DFT results

TiN(111), with a full layer of NH in the places of the next N, reaction N-H* + HfCl4 → N-HfCl3* + HCl (first ligand exchange), 0.93 nm² surface cell | r2SCAN+rVV10 | length of the new Hf-N bond in the product: 2.11 Å
amorphous In-Zn oxide (In:Zn = 1:3), Zn atom (neighbours O at 1.98, 2.00, 2.03 and 2.06 Å; nearest metal Zn at 2.81 Å; 2.42 Å from the defect) at interstitial H (charge +1; as a hydroxyl; nearest metals Zn at 2.4 Å, Zn at 2.4 Å, Zn at 2.4 Å, In at 2.5 Å and In at 2.7 Å) | LAK on r2SCAN geometries (remark: such values missed their lab check; a learned potential made the glass) | quadrupole coupling C_Q of ⁶⁷Zn: 21.5 MHz | field-gradient asymmetry η: 0.02
gaseous IrO(OH), name: hydroxooxoiridium | binary-encounter-Bethe (BEB) theory on Hartree-Fock orbitals with an ωB97M-V threshold (remark: not checked against measurements; Hartree-Fock's electronic state may differ from DFT's) | total electron-impact ionization cross section at 10 eV: 0.0347 Å² | total electron-impact ionization cross section at 12 eV: 0.289 Å² | total electron-impact ionization cross section at 15 eV: 0.912 Å² | total electron-impact ionization cross section at 20 eV: 2.48 Å² | total electron-impact ionization cross section at 30 eV: 4.92 Å² | total electron-impact ionization cross section at 50 eV: 7.12 Å²
aqueous [As(C2H4NO2)(OH)5]⁻, octahedral, singlet, ligand bound by 1 amine N; ligand, in any protonation state: glycinate | B3LYP-D4/C-PCM with no outer waters | highest harmonic wavenumber: 3789 cm-1
amorphous Ta2O5 with 4.7 OH/nm², reaction O-H* + AlMe2Cl → O-AlMeCl* + CH4 (first ligand exchange), 1.27 nm² surface cell | rev-vdW-DF2//r2SCAN+rVV10 (remark: r2SCAN+rVV10 missed its lab check on barriers; one patch of a glass that a learned potential made; other bonds change too) | activation barrier (from the adsorbed state): 0.62 eV
oxygen vacancy near the Al2SiO5/GaN(0001) interface, 0.8 Å into the amorphous Al2SiO5 from interface 1, the Ga face, (0001), of GaN against Al2SiO5, total charge +1, reaction: H in the O vacancy → the vacancy + H on a nearby anion | DFT-r2SCAN (remark: one path at one site in one model; the products have a lower arrangement; not checked against measurements) | reverse barrier: 1.07 eV | reaction energy (final less initial state): 1.44 eV
the reaction CHCCC* → CCCC* + H* on Ru(10-15) | optB88-vdW//rev-vdW-DF2 (remark: not checked against measurements) | reaction energy (each species adsorbed separately): -0.07 eV
bare Mo(110), reaction Mo(NtBu)2(NMe2)2 → Mo(NtBu)2(NMe2)* + NMe2* (Mo(NtBu)2(NMe2)2 = bis(tert-butylimido)bis(dimethylamido)molybdenum) at a full inhibitor layer of trimethoxy(propyl)silane (bound by Si(nPr)(OMe)3 → SiC5H13O2* + CH2O* + ½ H2; 2.0 per nm²), less one molecule per cell,, 1.54 nm² cell | optB88-vdW//r2SCAN+rVV10 (remark: not checked against measurements; the inhibitors move aside, over an unknown barrier) | reaction energy (from the separated reactants to the adsorbed products): -1.50 eV
He–Ta pair (neutral atoms, isolated), Φ = V/V_C, with V_C the bare-nucleus Coulomb repulsion, lowest electronic state found | scalar-relativistic r2SCAN (remark: not checked against measurements) | screening function (0.1 Å apart): 0.431 | screening function (0.125 Å apart): 0.368 | screening function (0.15 Å apart): 0.317 | screening function (0.2 Å apart): 0.234 | screening function (0.25 Å apart): 0.177 | screening function (0.3 Å apart): 0.138
gaseous SnI, name: tin monoiodide | ωB97X-D3(BJ) | zero-point energy: 0.014 eV | harmonic wavenumber: 218 cm-1
MeNH2 adsorbed on α-cristobalite SiO2(101) with 4.9 single silanols per nm², coverage 0.61 per nm², intact | RPA+rSE@PBEsol//r2SCAN+rVV10 (remark: the same calculation in CCSD(T)-corrected RPA+rSE missed its lab check) | adsorption energy (negative if bound): -0.83 eV
reaction CN* → C* + N* on Si-terminated IrSi(011) (axes b < a < c) | harmonic transition-state theory on r2SCAN+rVV10//rev-vdW-DF2 (remark: the same calculation in rev-vdW-DF2 missed its lab check on barriers; the barrier may be too low, as DFT didn't follow the whole path) | log10 of the forward rate constant in s⁻¹ (200 °C): -21.1 | log10 of the forward rate constant in s⁻¹ (300 °C): -15.2 | log10 of the forward rate constant in s⁻¹ (400 °C): -11.1 | log10 of the backward rate constant in s⁻¹ (300 °C, per site at unit coverages): 2.6
reactant complex of the gas-phase abstraction Rh(EtCp)(chd) + H → Rh(cyclo[C(CH2CH2)CHCHCHCH])(chd) + H2, doublet; chd: 1,3-cyclohexadiene | ωB97X-D3(BJ) | C-H distance (bond that the reaction breaks): 1.10 Å | C-H Mayer bond order (bond that the reaction breaks): 0.96 | H-H distance (bond that the reaction forms): 2.85 Å | H-H Mayer bond order (bond that the reaction forms): 0.00
NH2/NH-terminated amorphous Si3N4 (4.3 NH2/nm², 4.3 NH/nm²), reaction N-H* + MoO2(acac)2 → N-MoO2(acac)* + Hacac (MoO2(acac)2 = bis(acetylacetonato)dioxomolybdenum) at a full inhibitor layer of acetylacetone (enol) (bound by Hacac + NH2* → C5H7O2* + NH3; 3.4 per nm²), surface cell area 1.16 nm², p = 10 Pa | transition-state theory on r2SCAN+rVV10 (remark: not checked against measurements; crowded by its periodic images; from a constrained structure, not a true saddle; its edge-sharing tetrahedra may be unusually reactive; one patch of a glass that a learned potential made; the final products' energy is unknown; the slab has a lower form; with estimated vibrations) | log10 of the net rate per site in s⁻¹, ignoring competing reactions (150 °C): -44.7 | log10 of the net rate per site in s⁻¹, ignoring competing reactions (250 °C): -36.8 | log10 of the net rate per site in s⁻¹, ignoring competing reactions (350 °C): -31.3
silicon-I, V(Si)-F(i) complex, charge -1, spin 1, about C3v symmetry, nucleus: Si with 3 Si at 2.33 to 2.36 Å, with the most spin, mean of 3 alike | r2SCAN on HSE06 geometries (remark: the isotropic part lacks core polarization) | isotropic ²⁹Si hyperfine coupling a: -238 MHz | axial ²⁹Si hyperfine coupling b (A∥ = a + 2b): -18.9 MHz
gaseous GeCl2(OtBu), name: (tert-butoxo)dichlorogermanium | B2GP-PLYP-D3(BJ)//ωB97X-D3(BJ) (remark: not checked against measurements; the ion is at best metastable) | adiabatic ionization energy: 7.63 eV
randomly deposited and annealed oxygen on BCC W(100) (surface density 8.1 atoms/nm²), sample-averaged (N = 2), 161 Å² surface area per cell | r2SCAN + Boltzmann transport (remark: this method missed its lab check; the bare face reconstructs in this cell) | diffuseness 1 - p of electron scattering (share of drift momentum lost, 0 if specular): 0.778 | added resistivity times thickness per surface of a thick film: 15.13 μΩ cm nm
gas-phase dissociative electron attachment e⁻ + Cu(OH)(dmap) → Cu(OH) + dmap⁻, dmap: 1-dimethylamino-2-propoxo | PBE0-D3(BJ)//ωB97X-D3(BJ) (remark: not checked against measurements) | thermochemical threshold energy at 0 K: 1.61 eV
reaction Ti(CH3)2Cp2* → Ti(cyclo[CCHCHCHCH])(CH3)2(Cp)* + H* on Si-terminated C54-TiSi2(111) precovered with 17.6 Ti per nm², surface cell area 1.82 nm² | rev-vdW-DF2 (remark: this method missed its lab check on clean surfaces' barriers; the program warned about an electronic state; it may split as it lands; the barrier may be too low, as DFT didn't follow the whole path) | activation barrier from the adsorbed reactant: 0.07 eV
bare Co(0001) substrate, ordered monolayer of the amine C6H7N (R-NH2 → RNH2*, R = phenyl), grafting density 3.81 molecules/nm², 2 per simulation cell | rev-vdW-DF2 (remark: this kind of calculation missed its lab check) | monolayer thickness (from the uncoated surface's top atom to the molecules', not counting H): 5.4 Å
gas-phase reaction SiH3CH3 → SiHCH3 + H2 | transition-state theory on PBE0-D3(BJ) with Lindemann falloff (remark: the same calculation in ωB97M-V missed its lab check on main-group rates; the saddle lies below the separated products) | log10 of the rate constant in s⁻¹ (300 °C, in 100 Pa of N2): -8.2
phosphosilicate glass (PSG) with P:Si = 1:8 (Si32P4O74 model), reaction Si-O + HCl → Si-Cl + H-O of one molecule with one Si-O bond, at one 1.63 Å bond picked for a low product, with the attacked Si bonded to 4 O, and the leaving O to 2 Si at an angle of 137° to the bond, with the molecule beside it, before it reacts | r2SCAN+rVV10 (remark: the glass is a bond-switching model; the starting state may be no true minimum) | distance from the attacked Si to the leaving O: 1.63 Å | distance from the attacked Si to the molecule's Cl: 4.48 Å | distance from the molecule's Cl to the transferred H: 1.28 Å | distance from the leaving O to the transferred H: 4.10 Å
ordered Hf0.5Zr0.5O2 (space group Pc, monoclinic), Cu(Hf), polar orthorhombic phase, Hf and Zr in alternate (001) planes, charge -1, spin 1, about C1 symmetry, nucleus: O with 1 Cu at 2.09 Å, 1 Hf at 2.13 Å and 2 Zr at 2.13 to 2.25 Å, 2.09 Å from the atom with the most spin | DFT-HSE06 | isotropic ¹⁷O hyperfine coupling a: -23.4 MHz | axial ¹⁷O hyperfine coupling b (A∥ = a + 2b): -12.1 MHz | quadrupole coupling eQVzz/h of ¹⁷O: -2.24 MHz | field-gradient asymmetry η: 0.46 | net spin on the atom (in its Voronoi cell): 0.139 electrons | net s spin on the atom (in its PAW sphere): 0.006 electrons
gas-phase reaction SiH2Cl2 + NH3 → SiH2Cl(NH2) + HCl | r2SCAN-D4//PBE0-D3(BJ) | reaction enthalpy at 298 K: 28.9 kJ/mol